Calculated properties

According to B3LYP-D4/C-PCM with 12 explicit outer waters, ScCl<sub>2</sub>(H<sub>2</sub>O)<sub>5</sub>⁺ (aq) (pentagonal bipyramidal, singlet) has a mean bond length from Sc to Cl of 2.588 Å, a mean bond length from Sc to water of 2.202 Å, a number of hydrogen bonds donated to the outer waters of 9 and a number of hydrogen bonds accepted from the outer waters of 4.